Simulation summary

| compound | space group | system | method | remark | result |
|---|---|---|---|---|---|
| InAs (F-43m) at a substitutional Pb doping level of 2.8×10²⁰ cm⁻³ (In-site dopant fraction x = 1.56%) | - | neutral dopant repeated periodically, cell clamped at the dopant-free r2SCAN+rVV10 lattice, SO coupling ignored | TASK on r2SCAN geometries | the same calculation in HSE06 missed its lab check; dopant states pin the Fermi level, so the carrier count is an estimate | ΔEBM (pristine host, rigid-band model, equal electron density) 0.509 eV; optical effective mass for the same electron doping modeled by a rigid Fermi-level shift in the undoped host 0.105 m_0; unscreened plasmon energy of the undoped host at matched electron density in the rigid-band approximation (RBA) 0.605 eV |
| α-cristobalite SiO2(101) at a single-silanol coverage of 4.9 groups/nm² | - | etch step (*O)3SiF + H2O(g) → (*O)2SiF(OH) + *OH (H2O breaking the Si-O back bond; biaxially strained by +4%), simulation cell of 1.76 nm² | r2SCAN+rVV10 | the reference surface relaxed to a lower form | Si-O distance at the transition state (a bond that the reaction forms) 1.78 Å; O-H distance at the transition state (a bond that the reaction forms) 1.28 Å; scissile O–H bond length in the transition structure 1.15 Å; scissile Si–O bond length in the transition structure 1.87 Å; TS imaginary frequency (lower bound) 917 cm-1 |
| interstitial H near the interface of Hf0.5Zr0.5O2/SiO2 on Si(001) | - | 0.6 Å into the amorphous SiO2 from interface 2, the first interface of SiO2 with Hf0.5Zr0.5O2, bonded to 1 O at charge +1, bonded to 1 Hf at charge -1 | HISS | one site in one model; its depth differs with its charge; the same calculation in HSE06 missed its lab check | Fermi energy relative to the Si VBM at which charge states +1 and -1 are equally stable 0.64 eV |
| Mo((CH3)3CN)2(N(CH3)2)2 adsorbed on Si-terminated tetragonal MoSi2(112) precovered with 4.8 CH3 per nm² | - | in-plane cell area 1.65 nm² | rev-vdW-DF2 | - | C-C bond length of the adsorbed species 1.54 Å; maximum Mo–N bond distance in the adsorbate 1.98 Å; maximum C–N bond distance in the adsorbate 1.45 Å |
| a-In–Ga–Zn–O with cation ratio In:Ga:Zn = 2:3:1 | - | Ga atom (bonded to 4 O; 3.13 Å from the defect) at interstitial H (charge -1; as a hydroxyl; nearest metals Zn at 2.3 Å, Ga at 2.5 Å, In at 2.7 Å, In at 3.0 Å and Ga at 3.1 Å) | r2SCAN | such values missed their lab check; a learned potential made the glass; it may ionize in a larger cell; metals trap two of the electrons, and in HSE06 such forms are almost never as stable as charge +1; includes a lasting rearrangement of the glass | ⁷¹Ga quadrupolar coupling constant C_Q 22.2 MHz; quadrupolar asymmetry parameter ηQ 0.25 |
| interstitial Re inside the layer in free-standing monolayer 2H-WSe2 | - | - | rev-vdW-DF2 | the same atoms are lower as another defect; its charges may be different centres; such values missed their lab check | (0/−) acceptor level above the valence band 0.92 eV; (0/−) acceptor level below the conduction band 0.68 eV; absolute (0/-1) transition level (vacuum level = 0) -4.39 eV |
| a-In–Ga–Zn–O with cation ratio In:Ga:Zn = 3:2:1 | - | Ga atom (neighbours O at 1.83, 1.85, 1.87 and 1.90 Å; nearest metal In at 3.11 Å; 2.25 Å from the defect) at interstitial H (charge +1; as a hydroxyl; nearest metals Ga at 2.2 Å, Ga at 2.4 Å, Zn at 2.5 Å, In at 3.0 Å and In at 3.0 Å) | r2SCAN | such values missed their lab check; a learned potential made the glass | ⁷¹Ga quadrupolar coupling constant C_Q -23.3 MHz; quadrupolar asymmetry parameter ηQ 0.26 |
| hexagonal La2O3 | - | N–Y complex (N_{O}–Y_{La}), charge 0, spin 1/2, on the O site with 6 La at a mean 2.73 Å, about Cs symmetry, nucleus: La with 6 O at 2.36 to 2.76 Å and 1 N at 2.77 Å, 2.77 Å from the atom with the most spin, mean of 2 alike | HSE06 | - | ∫(ρ↑ − ρ↓) dV over the atom's Voronoi cell 0.009 electrons; s contribution to the site's PAW-sphere spin magnetisation 0.001 electrons; net p-electron spin within the atom's projector augmented-wave sphere 0.004 electrons; f component of the site's PAW-sphere spin magnetisation 0.002 electrons |
| HfZrO4 | P2_1 | Pb on the Hf site (Pb_{Hf}), ordered alloy | G0W0@r2SCAN + r2SCAN relaxation energies | spin-orbit coupling matters here, and is left out; the host's gap may be too narrow; not converged with the cell's size; not checked against measurements | (0/2−) transition level above the valence band 2.95 eV |
| MgO | Fm-3m | Ga–H complex (Ga_{Mg}–H_{i}), charge +1, spin 1/2, about C4v symmetry, nucleus: O with 5 Mg at 2.11 to 2.20 Å and 1 Ga at 2.12 Å, 2.56 Å from the atom with the most spin, mean of 4 alike | r2SCAN on HSE06 geometries | this charge is never the stable one | oxygen-17 quadrupole coupling constant (QCC) -1.86 MHz; ∫(ρ↑ − ρ↓) dV over the atom's Voronoi cell 0.078 electrons |
| diamond cubic Si | - | interstitial Ca (Ca_{i}), charge 0, spin 1, about C3v symmetry, nucleus: Ca with 10 Si at 2.56 to 2.82 Å, part of the defect and with the most spin | r2SCAN on HSE06 geometries | probably depends on the cell's size; the isotropic part lacks core polarization | ⁴³Ca Fermi-contact hyperfine constant -0.46 MHz; anisotropic ⁴³Ca hyperfine constant b (A∥ = a + 2b) 0.17 MHz |
| β-Ga2O3 | C2/m | Fe on Ga's site next to N on O's site, charge +1, spin 5/2, on the Ga site with 6 O at a mean 2.00 Å and the O site with 3 Ga at a mean 1.87 Å, about Cs symmetry, nucleus: O with 3 Ga at 1.87 to 2.09 Å and 1 Fe at 2.01 Å, 2.01 Å from the atom with the most spin | HSE06 | - | a_iso(¹⁷O) -10.7 MHz; anisotropic ¹⁷O hyperfine coupling constant b (A∥ = a + 2b) -3.21 MHz; oxygen-17 quadrupole coupling constant (QCC) -2.59 MHz; electric field gradient asymmetry parameter 0.19; ∫(ρ↑ − ρ↓) dV over the atom's Voronoi cell 0.104 electrons; s contribution to the site's PAW-sphere spin magnetisation 0.007 electrons |
| a-In–Ga–Zn–O with cation ratio In:Ga:Zn = 3:1:1 | - | H atom (of a hydroxyl; nearest O at 0.984 and 1.93 Å; its O has Ga at 1.92 Å (which has 6 O), Zn at 2.03 Å (5 O), In at 2.59 Å (6 O)) at interstitial H (charge +1; as a hydroxyl; nearest metals Ga at 2.4 Å, Zn at 2.4 Å, Zn at 2.7 Å, In at 3.0 Å and In at 3.2 Å) | r2SCAN | such values missed their lab check, which had only other elements; a learned potential made the glass | quadrupolar coupling C_Q(²H) 0.240 MHz; quadrupolar asymmetry parameter ηQ 0.07 |
| the reaction Cu(CH3)* → Cu* + CH3* on Al/Cu-terminated η2-CuAl(001) (axes b < c < a) | - | - | optB88-vdW//rev-vdW-DF2 | this method puts whole depositions too far uphill | reaction energy E_rxn, non-interacting separate adsorbates 0.00 eV |
| cubic diamond (C) | - | As–Mg complex (As_{C}–Mg_{C}), charge 0, spin 1/2, about C3v symmetry, nucleus: Mg with 9 C at 1.82 to 2.19 Å and 1 As at 2.19 Å, part of the defect, 2.19 Å from the atom with the most spin | PBEsol on HSE06 geometries | the isotropic part lacks core polarization | ²⁵Mg isotropic hyperfine coupling constant -38.8 MHz; ²⁵Mg axial hyperfine parameter b (A∥ = a + 2b) -0.19 MHz |
| 4H-SiC | P63mc | Ag on Si's site, 4H polytype, charge 0, spin 3/2, on the hexagonal site of Si, about C3v symmetry, nucleus: Si with 4 C at 1.85 to 1.88 Å, 3.12 Å from the atom with the most spin, mean of 3 alike | HSE06 | - | ∫(ρ↑ − ρ↓) dV over the atom's Voronoi cell 0.012 electrons; s contribution to the site's PAW-sphere spin magnetisation -0.002 electrons; net p-electron spin within the atom's projector augmented-wave sphere -0.005 electrons; integrated d spin density inside the atomic PAW sphere 0.009 electrons |
| low-density a-InGaZnO4 (ρ = 4.75 g/cm³) | - | O atom (of a hydroxyl; neighbours Zn at 1.91 Å (which has 3 O), Ga at 1.95 Å (4 O); H at 0.972 Å; 0.97 Å from the defect) at interstitial H (charge +1; as a hydroxyl; nearest metals Zn at 2.4 Å, Ga at 2.5 Å, Zn at 2.7 Å, Zn at 3.3 Å and Zn at 3.3 Å), 1 eV smearing, energy calibration from the experimental ZnO peak position | LAK with a full core hole on r2SCAN geometries | such values missed their lab check; a learned potential made the glass; includes a lasting rearrangement of the glass | O K-edge XANES onset energy at σ = 0.25 Mb 533.58 eV; normalized first moment of the O K-edge XAS spectrum over 528–548 eV 539.24 eV; oxygen K-edge absorption peak energy (1st of 2 peaks) 536.5 eV; O K-edge NEXAFS peak energy (2nd peak out of 2) 544.6 eV |
| bare Cu(110) | - | band of the Mo-Cl stretch of Cl bonded to Cu and Mo (one mode per cell) at the reacting site after the step MoO2Cl2 → MoO2Cl* + Cl*, 1.1 nm² cell | r2SCAN+rVV10 | not checked against measurements; the product may have lower forms | absolute IR intensity A per cell (E-field perpendicular to the surface) 8.9 km/mol |
| surface reaction Nb(CH3)* ⟶ Nb* + CH3* over Si-terminated NbSi2 (10-12) bearing 9.8 Si per nm² of precoverage | - | in-plane cell area 1.53 nm² | rev-vdW-DF2 | this method missed its lab check on clean surfaces' barriers; the surface itself rearranges; the clean surface's value is doubtful | transition-state destabilization relative to the clean surface, both energies referenced to the gas (positive = less stable) -0.74 eV |
| amorphous ternary oxide containing indium and zinc in a mole ratio of 1 to 3 | - | O atom (bonded to 1 In and 3 Zn; 3.64 Å from the defect) at interstitial H (charge +1; as a hydroxyl; nearest metals Zn at 2.4 Å, Zn at 2.4 Å, Zn at 2.5 Å, Zn at 2.5 Å and In at 3.0 Å) | LAK on r2SCAN geometries | such values missed their lab check; a learned potential made the glass; includes a lasting rearrangement of the glass; the sign means little, as η is near 1 | ¹⁷O quadrupole coupling C_Q (eQV_zz/h) 1.60 MHz |
| In on Pd's site in amorphous Pd80Si20 | - | mean over sites | r2SCAN | not checked against measurements; a learned potential made the glass; some hops end in hardly any well; only 2 sites gave a value; sites were chosen for an easy hop of the host's atom | vacancy-mediated migration barrier into an adjacent Pd vacancy 0.14 eV |
| bulk GaP (F-43m) in which Cd substitutes for 6.25% of the Ga (N_Cd = 1.5×10²¹ cm⁻³) | - | periodic dopants in charge state q = 0, undoped lattice parameters from r2SCAN | r2SCAN | the same calculation in HSE06 missed its lab check | relative change in the optical effective mass due to spin-orbit coupling for the undoped host at the same hole density in the rigid-band approximation 3 % |
| a free-standing (111) film of 6 cation layers cut from monoclinic (P21/c) Hf0.5Zr0.5O2 | - | Hf and Zr in alternate planes, bare, doped with 1 Ge for Hf per 49 Å² cell, dopants in the second cation layer | r2SCAN+rVV10 | not checked against measurements; the k-mesh can miss a band edge | IP (surface near the dopants) 7.12 eV; E_vac − E_VBM at the far surface 7.00 eV; electron affinity of the surface near the dopants 3.01 eV; electron affinity of the far surface 2.89 eV; computed band-gap energy (counting any surface states) 4.11 eV |
| gas-phase ligand exchange Cu(P(CH3)3)(acac) + SiH2Cl2 → Cu(P(CH3)3)Cl + SiH2ClOC(CH3)(CHC(CH3)(O)) | - | acac: acetylacetonate | transition-state theory with Eckart tunneling on r2SCAN-D4//ωB97X-D3(BJ) | not checked against measurements; overstated, as the saddle lies below the reactants | log10 k at 100 °C (high-pressure limit, k in cm³ molecule⁻¹ s⁻¹) -19.0; log10 k at 200 °C (high-pressure limit, k in cm³ molecule⁻¹ s⁻¹) -18.5; log10 k at 300 °C (high-pressure limit, k in cm³ molecule⁻¹ s⁻¹) -18.1; log10 k at 400 °C (high-pressure limit, k in cm³ molecule⁻¹ s⁻¹) -17.9 |
| β-Si3N4 | - | C–Ti complex (C_{Si}–Ti_{Si}), charge -3, spin 1/2, about C1 symmetry, nucleus: N with 1 C at 1.43 Å, 1 Si at 1.70 Å and 1 Ti at 1.91 Å, 1.91 Å from the atom with the most spin | HSE06 | - | ¹⁴N isotropic hyperfine coupling constant -5.62 MHz; ¹⁴N anisotropic hyperfine constant b (A∥ = a + 2b) -0.68 MHz; e²Qq/h (¹⁴N) 2.75 MHz; electric field gradient asymmetry parameter 0.18; ∫(ρ↑ − ρ↓) dV over the atom's Voronoi cell -0.009 electrons; s contribution to the site's PAW-sphere spin magnetisation -0.002 electrons |
| wurtzite AlN | P6_3mc | Pt on the Al site (Pt_{Al}), total magnetic moment 2 μB for q = -1 and 1 μB for q = -2 | r2SCAN | this method missed its lab check | (−/2−) double acceptor level above the valence band 3.08 eV; (−/2−) double acceptor level below the conduction band 1.83 eV |
| non-defective Si–O bond near the monoclinic HfO2(001)/amorphous SiO2 interface | - | 0.6 Å into the amorphous SiO2 from interface 1, total charge 0, reaction: Si-O + a free H atom → Si• + H-O | LC-ωPBE | one path at one site in one model; the bonds that change differ from those named; not checked against measurements | E_initial (ref. neutral site + isolated H atom) 0.03 eV; EFS relative to neutral site + free H atom 0.45 eV |
| zinc-blende GaAs | F-43m | Cu on Ga's site next to S on As's site, in its lowest form at each charge | r2SCAN | - | minimum principal component of the elastic dipole tensor, charge state -1, Fermi level at the valence band maximum (positive for expansion) -5.0 eV; elastic dipole tensor, middle principal component, q = -1, EF at VBM, positive if the defect expands the lattice -4.7 eV; elastic dipole tensor, max. principal value (q = -1, EF at VBM, > 0 for expansion) -4.7 eV |
| monoclinic HfO2 | - | Ba–W complex (Ba_{Hf}–W_{Hf}), charge -1, spin 1/2, about C1 symmetry, nucleus: Ba with 8 O at 2.36 to 3.36 Å, part of the defect, 3.69 Å from the atom with the most spin | PBEsol on HSE06 geometries | - | quadrupole coupling constant eQV_zz/h of ¹³⁷Ba 110 MHz; ∫(ρ↑ − ρ↓) dV over the atom's Voronoi cell -0.001 electrons |
| monoclinic ZrO2 | P21/c | Cl on O's site next to a vacancy of O, charge +2, spin 1/2, on the O site with 3 Zr at a mean 2.09 Å and the O site with 3 Zr at a mean 2.09 Å, about C1 symmetry, nucleus: Zr with 5 O at 2.02 to 2.14 Å and 1 Cl at 2.43 Å, 3.61 Å from the atom with the most spin | r2SCAN on HSE06 geometries | - | ∫(ρ↑ − ρ↓) dV over the atom's Voronoi cell 0.142 electrons |
| initially bare Ir(100), after adsorbing 10.2 I per nm² | - | removal of one surface atom as IrI3(g), 1.18 nm² cell | rev-vdW-DF2//r2SCAN+rVV10 | not checked against measurements; a rebuilt layer, which a real surface needn't reach; an upper bound | lowest removal energy found among the sites, with any ligands supplied by the surface 3.11 eV |
| the reaction CH* → C* + H* on Si-terminated HfSi(210) (axes b < c < a) | - | - | RPBE//rev-vdW-DF2 | not checked against measurements; the surface itself rearranges | reaction energy E_rxn, non-interacting separate adsorbates 1.01 eV |